With PBE+D3(BJ), we obtain for orthorhombic SnCdO2 (Imma) an average volume per atom of 17.0 Å3/atom.

With SCAN, we obtain for tetragonal ordered Hf1.5Ti0.5CN (P4mm) an average DOS within approximately ±0.2 eV of the Fermi level of 0.234 states/eV per atom.

Calculations on Pb4C3Ge (Amm2) with PET-OMAD-S (machine-learned potential) yield an average volume per atom of 21.4 Å3/atom.

Calculations on trigonal ordered Mg0.5Zn0.5O (P3m1) ([0001] axis strained by +1.5%, remaining dimensions unchanged) with PET-OMat-S (machine-learned potential) yield a strain energy E_s of 1.487 meV atom⁻¹ and a uniaxial normal stress (compression negative) of 2.596 GPa.